Calculated properties

rupture of the Si–N bond of Si(NHSiH₃)₃-NH₂ (a molecular model of silicon nitride) by the OH⁻ anion together with the N(CH₃)₄⁺ cation in water, 3 further explicit waters, etchant at 1 mol/L, its parts already together, associative path; ωB97M-V/C-PCM//B3LYP-D4 (remark: this method missed its lab check; ωB97M-V's Si-N barriers are far below those from measured etch rates); Δ‡G at 25 °C (greatest increase from the reactants or any preceding local minimum): 53.0 kJ/mol; log10 of the per-bond transition state theory rate in s⁻¹ at 25 °C with 1 M preformed etchant complex: 3.5
amorphous SiO₂ with a methylated surface, used as a model of SiOCH, having 2.8 Si-CH₃ and 1.4 OH per square nanometer, reaction BuPO3H2 → O2P(OH)Bu* + H* (by O-H scission, opening one of the surface's Si-O bonds; BuPO3H2 = butylphosphonic acid), 1.45 nm² cell; r²SCAN+rVV10 (remark: one patch of a glass that a learned potential made; the slab may have a lower form); d(H–O) of the new bond in the product: 1.01 angstrom; d(O–Si) of the new bond in the product: 1.68 angstrom
ZrO₂:Al (Pca2₁, 6.25% cation-site substitution, 1.56% of O sites vacant for charge balance), clamped to the polar phase's (001) plane at -2% biaxial strain, in its own lowest orientation, one quasi-random Zr30Al2O63 cell; PBEsol (remark: not checked against measurements); shortest axis of the pseudocubic unit cell: 4.933 angstrom; intermediate pseudo-cubic cell parameter: 5.136 angstrom; maximum pseudocubic lattice parameter: 5.259 angstrom
solid Al2(C2H6NO)2(Et)4 (C2H6NO has SMILES NCC[O-]), molecular crystal, space group P21/c, 2 formula units per primitive cell; PBE0-D4//rev-vdW-DF2 (remark: the same calculation in rev-vdW-DF2 missed its lab check on differences between like compounds; melting and decomposition are ignored; this method overstates metal-organics' vapor pressures, on average over tenfold); log10 of the vapor pressure in Pa at 25 °C: -4.2; log10 of the vapor pressure in Pa at 150 °C: 2.5; log10 of the vapor pressure in Pa at 200 °C: 4.2; log10 of the vapor pressure in Pa at 250 °C: 5.5; T_sub at a vapor pressure of 1 Torr: 413 K
K single atom on free-standing 1L h-BN with a four-atom vacancy cluster (one N plus three neighbours) whose 6 rim atoms are substituted by O; RPBE on r²SCAN+rVV10 geometries (remark: not checked against measurements; leaving the opening costs more); through-sheet diffusion barrier from where the atom lands: 0.38 eV
interstitial H near the interface of Si3N4 on the polar faces of GaN, 2.5 Å into the amorphous Si3N4 from interface 2, the N face, (000-1), of GaN against Si3N4, bonded to 1 N at charge +1, bonded to 1 Si at charge -1; HSE06 (remark: one site in one model; the H stays a proton, with its electrons on the stack's own atoms; its depth differs with its charge; this method missed its lab check); effective correlation energy U_eff at charge state 0: -1.62 eV
α-Al₂O₃(0001), hydroxylated, 15.3 bridging OH groups/nm², reaction O-AlMe2* + H2O → O-AlMe(OH)* + CH4 (co-reactant's ligand exchange; following O-H* + AlMe3 → O-AlMe2* + CH4; the grafted Al is bonded to one O and one OH of the surface), 1.37 nm² cell; transition-state theory on ωB97M-V//r²SCAN+rVV10 (remark: r2SCAN+rVV10 missed its lab check on barriers); log10 k (s⁻¹) for barrier crossing from the adsorbed state, 300 °C: 6.8; log10 k (s⁻¹) for barrier crossing from the adsorbed state, 400 °C: 7.5
SiF₂I⁺ formation from gaseous SiF₂I₂⁺ by neutral loss of I; ωB97M-V//ωB97X-D3(BJ) (remark: not checked against measurements); dissociation energy D_0: 1.39 eV
TeI₂ + I⁻ channel of DEA to gaseous TeI₃; CCSD(T)//ωB97X-D3(BJ) (remark: not checked against measurements); minimum energy thermochemically required for the reaction at 0 K: -2.49 eV
baddeleyite (zirconia), interstitial zirconium, charge +3, spin 1/2, about C1 symmetry, nucleus: Zr with 7 O at 2.03 to 2.38 Å and 1 Zr at 2.57 Å, part of the defect and with the most spin; DD-PBE0 on HSE06 geometries; atomic spin population (Voronoi partitioning): 0.366 electrons
bare W(110), reaction Mo(CO)6 → Mo(CO)5* + CO* at a full inhibitor layer of 2,2,6,6-tetramethyl-3,5-heptanedione (enol) (bound by Hthd → C11H19O2* + ½ H2; 1.3 per nm²), 1.48 nm² cell, gas at 10 Pa; transition-state theory on optB88-vdW//r²SCAN+rVV10 (remark: not checked against measurements; from a constrained structure, not a true saddle; the rate leaves out the wait in a deeper state, so may be far too fast; the top may be a constrained point on the way into the layer; with estimated vibrations); log10 of the reverse rate constant in s⁻¹ at 250 °C: -21.6; log10 of the reactive sticking probability at 250 °C: -13.2
reaction CHCHC(C(C)(CH))CHCHC* → CHCHCCHCHC* + CHCC* on Ru(10-11); RPBE//rev-vdW-DF2 (remark: not checked against measurements); reaction energy for separately adsorbed reactants and products: -0.73 eV
an O vacancy holding one H in amorphous InGaZnO4 of low density (5.24 g/cm³), Fermi level at the conduction band minimum, against ½O2 and ½H2; DD-PBE0 (remark: a learned potential made the glass; not checked against measurements); site-to-site variation (standard deviation) of ΔHf for the defect with charge +1: 0.32 eV
pristine (0001) facet of β-phase Si₃N₄, C atom (in CH3O; bonded to 3 H and O) of reacted MeOH (split into CH3O (on Si) and H (on N)), coverage 0.67 per nm²; r²SCAN ΔSCF on r²SCAN+rVV10 geometries (remark: not checked against measurements; the surface is metastable, as it has a lower form; other products may be lower); C 1s CLS (reference: C bonded to 3 H and O in gas-phase MeOH): -1.12 eV; initial-state part of the C 1s shift (relative to C bonded to 3 H and O in gaseous MeOH): 0.30 eV; final-state (screening) part of the C 1s shift (relative to C bonded to 3 H and O in gaseous MeOH): -1.42 eV
pristine Mo(110), C atom (in CH3; bonded to 3 H, and to 3 Mo of the surface) of the adsorbed product of the step InMe3 → InMe2* + Me*, coverage 0.89 per nm²; r²SCAN ΔSCF on r²SCAN+rVV10 geometries (remark: not checked against measurements; the product may have lower forms); EB(C 1s) + Φ(adsorbate-free surface) − EB(C 1s, C bonded to 3 H and In in gas-phase InMe3): -0.52 eV; initial-state part of the C 1s shift (relative to C bonded to 3 H and In in gaseous InMe3, after adding the adsorbate-free surface's work function): 2.24 eV; final-state (screening) part of the C 1s shift (relative to C bonded to 3 H and In in gaseous InMe3, after adding the adsorbate-free surface's work function): -2.76 eV
t-phase Hf₀.₅Zr₀.₅O₂ (space group P42/nmc) with 6.25 cation% La and 6.25 cation% Ta, stress-free, one quasi-random Hf14Zr14La2Ta2O64 cell; HSE06 on r²SCAN+rVV10 geometries (remark: not checked against measurements); HOMO energy relative to the polar Pca2_1 phase, anion-aligned: -0.13 eV; CBO with respect to the polar Pca21 phase, aligned at the anions: 0.06 eV
vacancy-compensated Cd-doped ZrO₂ (monoclinic, P21/c) with 6.25% Cd on cation sites and 3.12% vacancies on O sites, stress-free, one quasi-random Zr30Cd2O62 cell; r2SCAN (remark: not checked against measurements); direction-averaged optical permittivity: 4.77
gas-phase EI fragmentation pathway CrO₃ + e⁻ → CrO₂ + O⁺ + 2e⁻; CCSD(T)//ωB97X-D3(BJ) (remark: not checked against measurements; some of this molecule's thresholds have a large triples correction); minimum energy thermochemically required for the reaction at 0 K: 18.38 eV
amorphous indium gallium zinc oxide with an atomic ratio of In:Ga:Zn = 3:1:1, mean spectrum of 8 random O atoms, defect-free, quenched sample 3, 1 eV broadening, energy scale calibrated to ZnO's measured peak; r²SCAN with a full core hole (remark: not checked against measurements; a learned potential made the glass); O K-edge absorption cross section at the 1st of 2 peaks: 0.95 Mb; O K-edge absorption cross section at the 2nd of 2 peaks: 0.78 Mb
the aqueous equilibrium [Fe(H2O)6]³⁺ + F⁻ ⇌ [FeF(H2O)5]²⁺ + H2O; PBE0-D3(BJ)/SMD//B3LYP-D4 with 12 explicit outer waters (remark: the same calculation in ωB97M-V/SMD missed its lab check; the method's mean absolute error on like measurements is 2.2 log units); binding constant expressed as log10 K at 25 °C: 3.1
Si(100)-(2×1), with one NH2 and one H on each dimer, and every NH2 on the same side of the row, band of the antisymmetric N-H stretch of NH2 bonded to Si (4 modes per cell), 1.2 nm² cell; PBEsol; intensity-weighted mean harmonic frequency: 3485 cm⁻¹
amorphous indium gallium zinc oxide with an atomic ratio of In:Ga:Zn = 2:1:1, O atom (bonded to 2 In and 1 Ga; 3.77 Å from the defect) at interstitial H (charge -1; as a hydroxyl; nearest metals Ga at 2.4 Å, In at 2.5 Å, In at 2.6 Å, Zn at 2.7 Å and In at 3.0 Å); HSE06 on r²SCAN geometries (remark: such values missed their lab check; a learned potential made the glass; it may ionize in a larger cell; metals trap two of the electrons, and in HSE06 such forms are almost never as stable as charge +1); oxygen-17 quadrupolar coupling C_Q: 4.30 MHz
zinc-blende AlP in F-43m, O on P's site, charge +1, O relaxed off the site, no free-carrier scattering, 1e20 defects/cm³; r²SCAN + T-matrix and Boltzmann transport (remark: this method missed its lab check on dopants that give free carriers; the defect's scattering is probably a little low); ⟨τph-def⁻¹⟩ at 1 THz: 0.16 ns⁻¹; ⟨τph-def⁻¹⟩ at 1.5 THz: 1.0 ns⁻¹; ⟨τph-def⁻¹⟩ at 2 THz: 4.3 ns⁻¹; ⟨τph-def⁻¹⟩ at 3 THz: 51 ns⁻¹; ⟨τph-def⁻¹⟩ at 4 THz: 86 ns⁻¹; ⟨τph-def⁻¹⟩ at 6 THz: 110 ns⁻¹
the gas-phase dissociative electron attachment e⁻ + CuF(NH2) → CuF + NH2⁻; PBE0-D3(BJ)//ωB97X-D3(BJ) (remark: not checked against measurements; the double hybrid and the other functionals disagree); minimum energy thermochemically required for the reaction at 0 K: 2.19 eV
InF(OH) + F⁻ channel of DEA to gaseous InF₂(OH); PBE0-D3(BJ)//ωB97X-D3(BJ) (remark: not checked against measurements); minimum energy thermochemically required for the reaction at 0 K: 1.06 eV
HfZrO4 in Pc, Ga on Hf's site, polar orthorhombic phase, Hf and Zr in alternate (001) planes, charge 0, spin 1/2, about C1 symmetry, nucleus: Hf with 7 O at 2.03 to 2.28 Å, 4.7 Å from the atom with the most spin; HSE06 (remark: a lower, rearranged state exists); atomic spin population (Voronoi partitioning): 0.001 electrons
amorphous Ga-Zn oxide (Ga:Zn = 1:5), O atom (bonded to 4 Zn; 2.61 Å from the defect) at an O vacancy (charge 0; the missing O was bonded to 4 Zn; nearest metals Zn at 1.5 Å, Zn at 1.6 Å, Zn at 2.3 Å, Zn at 2.4 Å and Zn at 3.6 Å); LAK on r²SCAN geometries (remark: such values missed their lab check; a learned potential made the glass); oxygen-17 quadrupolar coupling C_Q: 1.86 MHz
amorphous Ga-Zn-O with Ga:Zn = 2:1, Ga atom (neighbours O at 1.90, 1.90, 1.90 and 1.99 Å; nearest metal Zn at 2.85 Å; 1.7 Å from the defect) with the most spin in its sphere at an O vacancy (charge +1; the missing O was bonded to 2 Ga and 1 Zn; nearest metals Zn at 1.6 Å, Ga at 1.7 Å, Ga at 3.1 Å, Ga at 3.3 Å and Ga at 3.3 Å); LAK on r²SCAN geometries (remark: not checked against measurements; a learned potential made the glass; the isotropic part lacks core polarization; this form is never the stable one in HSE06); A_iso(⁶⁹Ga): 1303 MHz; principal ⁶⁹Ga hyperfine coupling constant of smallest magnitude: 1249 MHz; principal value of A(⁶⁹Ga) with the second-largest magnitude: 1250 MHz; largest-magnitude ⁶⁹Ga A-tensor principal component: 1408 MHz
bond-breaking step that turns adsorbed CH₃CHCHC into adsorbed CH₃CCHC plus hydrogen adatom on Co/Si-terminated CoSi(100); rev-vdW-DF2 (remark: this method missed its lab check); reaction barrier measured from the adsorbed reactant: 0.78 eV
initially clean m-HfO₂(001) after O → 2 F exchange at 2.8 O/nm² (rearranged structure), reaction O(surface) + F2(g) → 2 F(surface) + 1/2 O2(g), 1.05 nm² cell; HSE06//r²SCAN+rVV10 (remark: not checked against measurements); mean reaction energy between zero coverage and this coverage: -5.76 eV
amorphous indium gallium zinc oxide with an atomic ratio of In:Ga:Zn = 1:1:2, interstitial H (charge 0; as H on metal; nearest metals Zn at 1.7 Å, Ga at 2.0 Å, Zn at 2.3 Å, Ga at 2.5 Å and Ga at 3.4 Å); LAK on r²SCAN geometries (remark: not checked against measurements; a learned potential made the glass; the structure isn't a minimum in HSE06; this form is never the stable one in HSE06); rms width of the whole ESR spectrum from In, Ga and H hyperfine coupling: 15.1 mT; standard deviation of the full EPR spectrum due to In, Ga and H hyperfine splittings excluding the largest-contributing nucleus: 6.6 mT; spin delocalization (participation ratio, fraction of the ~160-atom cell): 0.040
4H-silicon carbide in P6₃mc, oxygen in an interstitial position complexed with carbon-site boron, in its lowest form at each charge; HSE06 (remark: not checked against measurements); ε(+2/+1) − E_VBM at ΔV/V = -1.5% (hydrostatic): 0.043 eV; ε(+2/+1) − E_VBM at ΔV/V = +1.5% (hydrostatic): 0.021 eV; (+2/+1) charge transition level above the VBM at -2% biaxial strain in the (001) plane: 0.021 eV